Simulation summary

Task: estimate the rev-vdW-DF2 result for Sn adatom on free-standing monolayer 2H-MoTe₂ (remark: not checked against measurements).
Answer: binding energy of the free neutral atom to the sheet (positive if bound) 1.18 eV

Q: What does r2SCAN+rVV10 give for single Bi atom on free-standing ML 1H-MoSe₂ with one empty Se column (at the saddle point for penetration through the sheet)?
A: The atom-to-midplane distance of the sheet is 1.18 Å, the Bader charge on the Bi atom is -0.08 e, the atomic moment of bismuth by Hirshfeld analysis is 0.03 Bohr magnetons, the M_tot is 1 Bohr magnetons, the shortest Bi-Mo distance is 2.68 Å and the sheet distortion energy (E_dist) is 3.76 eV.

Task: estimate the rev-vdW-DF2 result for the elementary step CCHCCCH(C)O* + * → CCHCC* + CCHO* on Ru(10-15) (remark: not checked against measurements).
Answer: ΔEr (each adsorbed species calculated separately) -1.11 eV

Task: estimate the PBEsol (partly with r2SCAN force constants) + T-matrix and Boltzmann transport result for vanadium incorporated on the silicon sublattice in 4H-silicon carbide (1×10²⁰ defects per cm³ on Si k sites of the 4H polytype, -1 charge state, 2 unpaired electrons each, excluding scattering by free carriers) (remark: the same calculation in r2SCAN missed its lab check on dopants that give free carriers; the defect's scattering is probably a little low; leaves out scattering by the defect's spin or reorientation; from a small supercell, whose images affect the defect strongly; sensitive to a small gap between the defect's levels).
Answer: mean phonon-defect scattering rate at 2 THz (force-constant perturbation only) 0.22 ns⁻¹, mean phonon-defect scattering rate at 3 THz (force-constant perturbation only) 1.2 ns⁻¹, mean phonon-defect scattering rate at 4 THz (force-constant perturbation only) 5.3 ns⁻¹, mean phonon-defect scattering rate at 6 THz (force-constant perturbation only) 120 ns⁻¹, mean phonon-defect scattering rate at 8 THz (force-constant perturbation only) 100 ns⁻¹ and mean phonon-defect scattering rate at 12 THz (force-constant perturbation only) 57 ns⁻¹

Task: estimate the a collision-limit estimate on r2SCAN-D4//PBE0-D3(BJ) result for the gas-phase reaction BCl3(thf) → BCl3 + THF (thf: tetrahydrofuran) (remark: not checked against measurements).
Answer: log10 of an upper bound on the high-pressure rate constant in s⁻¹ at 200 °C 11.3 and log10 of an upper bound on the high-pressure rate constant in s⁻¹ at 300 °C 12.5

Task: estimate the r²SCAN result for a Ga atom (neighbours O at 1.86, 1.87, 1.92, 1.92 and 2.23 Å; nearest metal Ga at 2.99 Å; 4.56 Å from the defect) at an O vacancy (charge +1; the missing O was bonded to 3 Ga; nearest metals Ga at 1.9 Å, Ga at 2.2 Å, Ga at 2.3 Å, Ga at 3.3 Å and Ga at 3.4 Å) in amorphous Ga₂O₃ (remark: a learned potential made the glass; this form is never the stable one in HSE06).
Answer: integrated s spin density within the atom's PAW sphere 0.001 electrons, atomic p spin population (PAW sphere) 0.000 electrons and d-orbital spin population in the atom's PAW sphere 0.000 electrons

Q: What does LC-ωPBE-D3(BJ)/SMD//B3LYP-D4 with no outer waters give for the aqueous conversion of [Cu(C2H3N3)2(H2O)3]²⁺ (square pyramidal, doublet, ligand bound by 2 ring N, protonated at ring N ×2) to [Cu(C2H3N3)2(H2O)4]²⁺ (octahedral, doublet, ligand bound by 2 ring N, protonated at ring N ×2) (balanced by liquid water; ligand, in any protonation state: 1,2,4-triazole) (remark: not checked against measurements)?
A: The Gibbs energy change under standard-state conditions at 25 °C is 14.5 kJ/mol.

Q: What does r2SCAN+rVV10 give for a full inhibitor layer of pivalic acid (bound by tBuCOOH + OH* → C5H9O2* + H2O) on model SiOCH: methylated a-SiO₂, 2.8 Si-CH₃ nm⁻², 1.4 OH nm⁻² (1.45 nm² surface unit cell, packing density 0.7 molecules/nm²) (remark: another form might fill its gaps; one patch of a glass that a learned potential made; the slab may have a lower form; this layer may not form)?
A: The van der Waals surface coverage is 0.21, the diameter of the widest gap between adsorbed molecules is 10.5 Å and the mean z_top of the molecules above the surface is 3.3 Å.

Q: What does transition-state theory on rev-vdW-DF2 on r2SCAN+rVV10 geometries give for one helium atom on suspended defect-free monolayer 1H-MoS₂ (remark: not checked against measurements; rough, by a factor of ten or more; no tunnelling)?
A: The log10 of the through-sheet barrier-crossing rate (s⁻¹ per pore, from the gas phase at 1 bar, 25 °C) is -84.7 and the log10 of the through-sheet barrier-crossing rate (s⁻¹ per pore, from the gas phase at 1 bar, 400 °C) is -33.8.

Q: What does HSE06 on r2SCAN+rVV10 geometries give for tetragonal P42/nmc Hf₀.₅Zr₀.₅O₂ with Ce substituting 25% of the cations (zero stress, one Hf₁₂Zr₁₂Ce₈O₆₄ special quasirandom structure (SQS)) (remark: not checked against measurements)?
A: The theoretical band gap (counting any defect levels) is 3.8 eV.

Q: What does ωB97M-V//r2SCAN+rVV10 give for the reaction Mg (adatom) + Ga (top layer) → Mg (top layer) + Ga (adatom) (an adatom's exchange into the top layer) on clean (10-10) surface of GaN (slab model with a 1.32 nm² lateral cell) (remark: not checked against measurements)?
A: The activation barrier is 0.68 eV and the reverse barrier is 1.80 eV.

Task: estimate the one-shot HSE06 on r2SCAN+rVV10 orbitals and geometries result for a vacuum-separated HfO₂ (111) slab containing 5 cation planes and constructed from the nonpolar orthorhombic structure (space group Pbcn) (Miller indices referred to a 4.9 × 5.7 × 5.2 Å cell, 1 HF adsorbed per 48 Å² surface cell on each side) (remark: not checked against measurements; sensitive to the arrangement of H; the k-mesh can miss a band edge).
Answer: ionization energy averaged over both surfaces 8.39 eV, mean of the top- and bottom-surface EAs 2.13 eV and theoretical band gap (counting any surface states) 6.2 eV

Q: What does r2SCAN with spin–orbit coupling give for YPt2Si (space group Pnma) (r2SCAN structure, axes c < b < a)?
A: The vF (Fermi-surface average) is 3.65 ×10⁵ m/s.

Q: What does r²SCAN give for a-In-Ga-Zn-O (In:Ga:Zn = 1:2:1) containing an O_i defect (at a site where it rests at charge 0 as a peroxide ion, with O bonded to Zn at 2.00 Å, Zn at 2.03 Å, Zn at 2.14 Å, and O bonded to Ga at 2.03 Å) (remark: a learned potential made the glass; not checked against measurements, and a related check on crystals missed; a single hole may be bound too weakly; one site in one model)?
A: The trap depth Ec − Et (0/-) is 0.32 eV, the trap depth Ec − Et (-/2-) is 1.34 eV, the trap level Et − Ev (0/-) is 1.35 eV and the trap level Et − Ev (-/2-) is 0.33 eV.

Q: What does LDA on r2SCAN+rVV10 geometries give for an MFM capacitor at V = 0 (film: Pca21 Hf₀.₅Zr₀.₅O₂ (111), both electrodes: Ru (0001)) (6 cation planes thick, ordered alloy, hcp Ru strained to fit the film, abrupt single-domain model, polarization counted from cubic fluorite, with Y in place of all the outermost cations and 1/2 O removed for each outermost cation at its top interface) (remark: not checked against measurements)?
A: The shift in the average of the top and bottom electron barriers on switching the polarization from down to up is -0.33 eV and the up-polarity energy with respect to down polarity is -0.16 J/m2.

Task: estimate the PBE0-D3(BJ)/SMD//B3LYP-D4 result for hydrolytic cleavage of the germanium–oxygen bond of the GeO₂ model compound Ge(OH)F₂-OGe(OH)₃ by H₃O⁺ in aqueous acid (1 M etchant, 3 more waters treated explicitly, associative channel, distinct from the lowest-lying path found) (remark: this method missed its lab check; probably too high, as the hydronium must stay beside the bond).
Answer: Δ‡G at 25 °C (greatest increase from the reactants or any preceding local minimum) 52.9 kJ/mol